transition-state theory on r²SCAN+rVV10 run on bare W(110), reaction Si(OH)(OtBu)3 → Si(OH)(OtBu)2* + OtBu* (Si(OH)(OtBu)3 = tris(tert-butoxy)(hydroxy)silane) at a full inhibitor layer of butanethiol (bound by BuSH → C4H9S* + ½ H2; 6.1 per nm²), less one molecule per cell,, 1.48 nm² cell, gas at 10 Pa (remark: not checked against measurements; a surface atom is drawn up, over an unknown barrier; from a constrained structure, not a true saddle; the reference layer relaxed to a lower form; with estimated vibrations) finished: Ea(from adsorbed state, 250 °C) in the Arrhenius rate law = 7.15 eV, log10(ν / s⁻¹) of the reaction out of the adsorbed state at 250 °C = 11.5, log10 k_fwd (k_fwd in s⁻¹, adsorbed reactant) at 250 °C = -57.4, log10 of the reactive sticking probability at 250 °C = -71.0
transition-state theory on optB88-vdW//r²SCAN+rVV10 run on non-crystalline HfO2 with 6.7 surface OH groups per square nanometer, reaction O-H* + Hf(OiPr)4 → O-Hf(OiPr)3* + iPrOH (Hf(OiPr)4 = tetraisopropoxohafnium) at a full inhibitor layer of bis(dimethylamino)dimethylsilane (bound by SiMe2(NMe2)2 + H* → SiC4H12N* + C2H7N; 1.7 per nm²), 1.19 nm² supercell, gas pressure 10 Pa (remark: not checked against measurements; a surface atom is drawn up, over an unknown barrier; crowded by its periodic images; from a constrained structure, not a true saddle; one patch of a glass that a learned potential made; the top may be a constrained point on the way into the layer; with estimated vibrations) finished: Ea(from adsorbed state, 250 °C) in the Arrhenius rate law = 1.27 eV, log10 k_fwd (k_fwd in s⁻¹, adsorbed reactant) at 250 °C = -0.9
transition-state theory on r²SCAN+rVV10 run on bare Cu(111) surface, reaction [C6H6N]* + CoCp(CO)2 → C5H5* + [C6H6N]Co(CO)2 (CoCp(CO)2 = dicarbonyl(cyclopentadienyl)cobalt) at a full inhibitor layer of aniline (bound by aniline → C6H6N* + ½ H2; 5.4 per nm²), less one molecule per cell,, 1.48 nm² supercell, gas pressure 10 Pa (remark: not checked against measurements; a higher saddle may lie on the way; a lower path may exist; an inhibitor lifts off the surface, over an unknown barrier; from a constrained structure, not a true saddle; with estimated vibrations) finished: Ea(from adsorbed state, 250 °C) in the Arrhenius rate law = 2.38 eV, log10(ν / s⁻¹) of the reaction out of the adsorbed state at 250 °C = 12.6, log10 k_fwd (k_fwd in s⁻¹, adsorbed reactant) at 250 °C = -10.4, log10 of the reactive sticking probability at 250 °C = -24.3
transition-state theory on optB88-vdW//r²SCAN+rVV10 run on bare Ru(0001), reaction C2H5S* + H2O → C2H6S + OH* at a full inhibitor layer of diethyl sulfide (bound by Et2S → C2H5S* + C2H5*; 2.5 per nm²), 1.57 nm² cell, gas at 10 Pa (remark: r2SCAN+rVV10 missed its lab check on layers' densities and losses; the reference surface relaxed to a lower form) finished: Ea(from adsorbed state, 250 °C) in the Arrhenius rate law = 0.85 eV, log10 k_fwd (k_fwd in s⁻¹, adsorbed reactant) at 250 °C = 4.1, common logarithm of the rate coefficient for the reverse process (per second) at 250 °C = 12.3, Ea for desorption of the gaseous product (Arrhenius, 250 °C) = 1.17 eV, lg(k_des/s⁻¹) for gaseous product desorption, T = 250 °C = 6.6, log10 of the reactive sticking probability at 250 °C = -15.3
transition-state theory on optB88-vdW//r²SCAN+rVV10 run on bare TiN(100), reaction Ru(EtCp)2 → C14H17Ru* + H* (by C-H scission, on the surface's metal atoms; Ru(EtCp)2 = bis(ethylcyclopentadienyl)ruthenium) at a full inhibitor layer of p-toluidine (bound by toluidine → C7H8N* + ½ H2; 5.6 per nm²), 1.78 nm² cell, gas at 10 Pa (remark: not checked against measurements; a surface atom is drawn up, over an unknown barrier; from a constrained structure, not a true saddle; its electronic state is in doubt; with estimated vibrations) finished: Ea(from adsorbed state, 250 °C) in the Arrhenius rate law = 7.12 eV, log10 k_fwd (k_fwd in s⁻¹, adsorbed reactant) at 250 °C = -55.1, log10 of the reactive sticking probability at 250 °C = -67.2
transition-state theory on ωB97M-V//r²SCAN+rVV10 run on non-crystalline SiO2 with 4.1 surface OH groups per square nanometer, reaction [C6H5O3P]H* + MoO2Cl2 → [C6H5O3P]MoO2Cl* + HCl at a full inhibitor layer of phenylphosphonic acid (bound by PhPO3H2 + OH* → PC6H6O3* + H2O; 3.4 per nm²), 1.45 nm² supercell, gas pressure 10 Pa (remark: not checked against measurements; one patch of a glass that a learned potential made; the slab has a lower form; with estimated vibrations) finished: Ea(from adsorbed state, 400 °C) in the Arrhenius rate law = 1.28 eV, log10 k_fwd (k_fwd in s⁻¹, adsorbed reactant) at 400 °C = 3.6, log10 of the reactive sticking probability at 400 °C = -5.5